Calculated properties

Compound & Symmetry & Case & Theory & Remark & Result \\
\hline
BN & F-43m & (111) surface, 18.8 Å slab, with a stepped cut in a cell of 5.11 × 5.11 Å at 60°, on one of the slab's two faces, for the B atom 0.14 Å below the outermost atom & r2SCAN meta-GGA & may depend on the slab's thickness; the slab has begun to turn into another phase & Bader charge 2.27 e; shortest B-N interatomic distance 1.485 Å \\
dissociation step *SiF(CH3)3 → *SiF(CH3)2 + *CH3 on the (110) facet of W & - & - & RPBE//rev-vdW-DF2 & a lower path, on which other bonds change too, may exist; only an estimate, as no saddle converged; the reactant is unbound in this method, so this means little & activation barrier relative to the adsorbed reactant 1.65 eV \\
a C vacancy with added 3 H near the interface of nitrided SiO2 on the polar faces of 4H-SiC & - & 3.8 Å into the 4H-SiC from interface 1, the Si face, (0001), of 4H-SiC against nitrided SiO2 & HSE06 hybrid DFT & one site in one model; shallow levels aren't counted & stable charge state q at EF = EV (4H-SiC) 3 e; q(EF = EC), 4H-SiC -1 e \\
TaCl5 adsorbed on the Al-terminated Al3Ta(110) surface pre-covered by 17.2 H nm⁻² & - & 1.4 nm² cell & optB88-vdW//rev-vdW-DF2 & the same calculation in rev-vdW-DF2 missed its lab check on clean surfaces; the surface itself rearranges; it may split as it lands; the search may have missed a lower arrangement of the layer; may include a further rebuilding of the surface & adsorption energy E_ads (negative = bound) -1.71 eV \\
Ru-Ti compound RuTi & Pm-3m, cubic & lanthanum diffusing by the vacancy mechanism, starting from La on Ru's site and a vacancy of Ru, whose lowest pair has La moved to Ti's site & optB86b-vdW on r2SCAN geometries & the same calculation in r2SCAN missed its lab check; a structure wasn't relaxed in its final electronic state; may not be converged with the cell's size; an upper bound & Ea for diffusion at constant cv 3.12 eV \\
monoclinic HfO2 & P2_1/c, monoclinic & Cu_{i}-Al_{Hf} pair, charge -1, spin 1/2, about C1 symmetry & DD-PBE0 on HSE06 geometries & this charge is never the stable one & total spin-up minus spin-down population of the Al atoms 0.00 electrons; total spin-up minus spin-down population of the Cu atoms 0.26 electrons; total spin-up minus spin-down population of the Hf atoms 0.38 electrons; total spin-up minus spin-down population of the O atoms 0.37 electrons \\
amorphous In-Zn oxide (In:Zn = 1:1) & - & In atom (bonded to 6 O; 3.51 Å from the defect) at interstitial H (charge -1; as H on metal; nearest metals In at 1.8 Å, In at 2.7 Å, Zn at 2.9 Å, In at 2.9 Å and Zn at 3.5 Å) & LAK on r2SCAN geometries & such values missed their lab check, which had only other elements; a learned potential made the glass; the structure isn't a minimum in HSE06; usually not the lowest form at this charge & ¹¹⁵In C_Q 91 MHz \\
niobium interstitial in amorphous NbN & - & relaxed from the largest voids, mean over sites & r2SCAN meta-GGA & a learned potential made the glass & net atomic charge of Nb at its resting site from Bader analysis 1.39 e; Bader volume of Nb at its equilibrium site 12.7 Å³; Nb magnetic moment at the energy minimum 0 Bohr magnetons; nearest-neighbour distance from Nb at its equilibrium position 2.10 Å \\